Computed values

Q: What does TASK give for 2 F added to a regular Si-Si bond near the interface of SiO2 on Si-strained Si0.5Ge0.5(001) (1.6 Å into the Si0.5Ge0.5 from interface 1) (remark: one site in one model; one charge is only metastable; the same calculation in HSE06 missed its lab check)?
A: The defect transition level (+2/+1) above EV of Si0.5Ge0.5 is -0.74 eV.